DFT results

compound, symmetry, case, method, substitution energy [eV]
zirconium cobalt phosphide (Zr2Co12P7), P-6, "Sc replacing Zr (18-fold site), substituted fraction x = 1/4", MACE-MPA-0 (machine-learned potential), -0.22
cobalt silicide (Co4Si5), P21/m, "Ir replacing Co (site 2 of 4), substituted fraction x = 1/16", DFT-HSE06, -1.36